Simulation summary

Compound  Space group  Functional  Reuss bulk modulus at 300 K by PBEsol [GPa]
ErMgZn2  No. 225  PBEsol, Reuss's bound at 300 K  65.1
ZnAl2S4  No. 121  PBEsol, Reuss's bound at 300 K  48